DFT results

HSE06 hybrid DFT run on δ-Al3Ni2, gallium substituting for nickel (Ga_Ni), 1-in-12 replacement finished: density of states N(E) averaged over approximately EF ± 0.4 eV = 0.189 states/eV per atom
LDA (VWN) run on Co4Pt3Pd in P4/mmm, Ir substituting for Pt (site 1 of 2), 8.33% Ir finished: density of states N(E) averaged over approximately EF ± 0.4 eV = 1.291 states/eV per atom, spin polarization near the Fermi level = -46.91 %, net spin magnetisation per cell = 34.52 μB, maximum local spin moment = 1.853 μB
GGA-PBEsol run on Y2PtNi3Si4 in P-4m2, tetragonal finished: density of states N(E) averaged over approximately EF ± 0.4 eV = 0.465 states/eV per atom
r2SCAN meta-GGA run on EuPtGe in P213 finished: density of states N(E) averaged over approximately EF ± 0.4 eV = 2.298 states/eV per atom, spin polarization near the Fermi level = 90.00 %, maximum local spin moment = 6.868 μB
vdW-DF2 run on ZrCuGe in Pnma, orthorhombic, scandium substituting for zirconium (Sc_Zr), 1-in-8 replacement finished: density of states N(E) averaged over approximately EF ± 0.4 eV = 0.451 states/eV per atom
optPBE-vdW run on RhBi4 in C2/m, monoclinic, neutral interstitial nitrogen atom (N_i), 30-atom supercell finished: density of states N(E) averaged over approximately EF ± 0.4 eV = 0.519 states/eV per atom
GGA-PBEsol run on Ti2NbGe2 in P4/mbm, tetragonal, neutral vacant germanium site (Va_Ge), 40-atom supercell finished: density of states N(E) averaged over approximately EF ± 0.4 eV = 0.641 states/eV per atom
r2SCAN meta-GGA run on Y2AgSn in P4/mmm, tetragonal, lithium substituting for silver (Li_Ag), 1-in-8 replacement finished: density of states N(E) averaged over approximately EF ± 0.4 eV = 0.705 states/eV per atom
HSE06 hybrid DFT run on Ca2CuGe2 in C2/m, monoclinic, tantalum substituting for calcium (Ta_Ca) (11-fold site), 1-in-12 replacement finished: density of states N(E) averaged over approximately EF ± 0.4 eV = 0.229 states/eV per atom
GGA-PBEsol run on Ca3Pt2Ni7 in R-3m, neutral Ca vacancy (16-fold site), 36-atom cell finished: density of states N(E) averaged over approximately EF ± 0.4 eV = 1.175 states/eV per atom, spin polarization near the Fermi level = -19.51 %, maximum local spin moment = 0.319 μB
MS0 run on ordered W0.5Mo0.5Al in P4mm, tetragonal, neutral vacant tungsten site (Va_W), 32-atom supercell finished: density of states N(E) averaged over approximately EF ± 0.4 eV = 0.489 states/eV per atom
HSE06 hybrid DFT run on Ru10CuRh5Pt4 in P3m1, trigonal, far configuration finished: density of states N(E) averaged over approximately EF ± 0.4 eV = 0.850 states/eV per atom
mBEEF run on Ca3Pt2Ge3 in P21/m, monoclinic finished: density of states N(E) averaged over approximately EF ± 0.4 eV = 0.472 states/eV per atom
TM run on V6MoAl in Amm2, Ga substituting for Al, 1 in 4 finished: density of states N(E) averaged over approximately EF ± 0.4 eV = 1.112 states/eV per atom
GGA-PBEsol run on KLaFe2O6 in P4/mmm, neutral K-on-La antisite, 40-atom cell finished: density of states N(E) averaged over approximately EF ± 0.4 eV = 0.308 states/eV per atom, spin polarization near the Fermi level = -19.39 %, maximum local spin moment = 2.484 μB
GGA-PBEsol run on Ni3AgAl4 in Im-3m, cubic finished: density of states N(E) averaged over approximately EF ± 0.4 eV = 0.373 states/eV per atom, mixing enthalpy with respect to Pm-3m NiAl and Pm-3m AgAl = 56.50 meV atom⁻¹
HSE06 hybrid DFT run on Pd6InSb in P4/mmm, neutral Pd vacancy (site 2 of 2), 32-atom cell finished: density of states N(E) averaged over approximately EF ± 0.4 eV = 0.248 states/eV per atom
r²SCAN+SOC run on AuCu7 in Fm-3m, neutral Au vacancy, 32-atom cell finished: density of states N(E) averaged over approximately EF ± 0.4 eV = 0.304 states/eV per atom
r²SCAN+rVV10 run on Ni10PbSiAs2 in I4/mmm finished: density of states N(E) averaged over approximately EF ± 0.4 eV = 0.534 states/eV per atom
GGA-PBEsol run on ordered W0.5Mo0.5GeSi in Amm2, orthorhombic, zirconium substituting for tungsten (Zr_W), 1-in-6 replacement finished: density of states N(E) averaged over approximately EF ± 0.4 eV = 0.252 states/eV per atom
optB88-vdW run on antiperovskite La3AlN finished: density of states N(E) averaged over approximately EF ± 0.4 eV = 0.604 states/eV per atom
r2SCAN meta-GGA run on Th3P4-type Pa3As4, germanium substituting for arsenic (Ge_As), 1-in-16 replacement finished: density of states N(E) averaged over approximately EF ± 0.4 eV = 1.647 states/eV per atom
HSE06 hybrid DFT run on ZrNb5Mo10 in I-42m, tetragonal, near pair finished: density of states N(E) averaged over approximately EF ± 0.4 eV = 0.530 states/eV per atom
GGA-PBEsol run on Ca2ScPt7P3 in I-4m2, tetragonal, neutral vacant phosphorus site (Va_P) (4-fold site), 26-atom supercell finished: density of states N(E) averaged over approximately EF ± 0.4 eV = 0.399 states/eV per atom
r2SCAN meta-GGA run on ordered Hf0.75Zr0.25C in P4/mmm, tetragonal, tantalum substituting for hafnium (Ta_Hf) (site 1 of 2), 1-in-12 replacement finished: density of states N(E) averaged over approximately EF ± 0.4 eV = 0.135 states/eV per atom
r2SCAN meta-GGA run on ZrN in I4/mmm, tetragonal, neutral interstitial boron atom (B_i), 32-atom simulation cell, +1.6% equibiaxial strain parallel to (001) finished: density of states N(E) averaged over approximately EF ± 0.4 eV = 0.283 states/eV per atom
r2SCAN meta-GGA run on BaGaP2O8 in C2/m, monoclinic, carbon substituting for phosphorus (C_P), 1-in-8 replacement (remark: doubtful: the average over energy may be far from the value at the Fermi level itself, and can even change the other way) finished: density of states N(E) averaged over approximately EF ± 0.4 eV = 0.650 states/eV per atom
TASK run on LaZrN2 in R-3m, C substituting for N, 1 in 14 finished: density of states N(E) averaged over approximately EF ± 0.4 eV = 0.246 states/eV per atom
BLYP run on Li3Tl in Fm-3m, cubic finished: density of states N(E) averaged over approximately EF ± 0.4 eV = 0.401 states/eV per atom
r2SCAN meta-GGA run on BaSr2ReO6 in I4/m, tetragonal finished: density of states N(E) averaged over approximately EF ± 0.4 eV = 0.268 states/eV per atom, spin polarization near the Fermi level = 91.76 %, maximum local spin moment = 0.543 μB
r2SCAN meta-GGA run on spinel LiCo2O4, neutral antisite lithium on the cobalt sublattice (Li_Co), 28-atom supercell finished: density of states N(E) averaged over approximately EF ± 0.4 eV = 0.262 states/eV per atom, spin polarization near the Fermi level = -81.25 %, net spin magnetisation per cell = 6 μB, maximum local spin moment = 0.789 μB
r2SCAN meta-GGA run on SrAu6Ga4 in P-6m2, hexagonal finished: density of states N(E) averaged over approximately EF ± 0.4 eV = 0.319 states/eV per atom